Calculations on a tetragonal TiAl₃(101)/rhombohedral RbDyO₂(10-14) stack with r2SCAN+rVV10 (remark: this method failed a lab check: work of separation) yield an ideal work of separation (W_sep) of 1.16 J/m^2.
With r2SCAN+rVV10, we obtain for a cubic HfN(100)/cubic ScAl₃(100) stack an ideal work of separation (W_sep) of 1.92 J/m^2, a shortest nearest-neighbour distance across the interface of 2.32 Å and a contact potential across the interface of -2.27 eV.
Calculations on an orthorhombic Sb₂Se₃(100)/cubic GeTe(100) stack with r2SCAN+rVV10 yield an ideal work of separation (W_sep) of 0.27 J/m^2, a shortest nearest-neighbour distance across the interface of 2.98 Å and a dipole potential step across the interface of -0.08 eV.
With r2SCAN+rVV10, we obtain for a cubic CdS(110)/orthorhombic Sr₂Nb₂O₇(010) stack an ideal work of separation (W_sep) of 0.84 J/m^2, a shortest nearest-neighbour distance across the interface of 2.34 Å and a dipole potential step across the interface of 1.09 eV.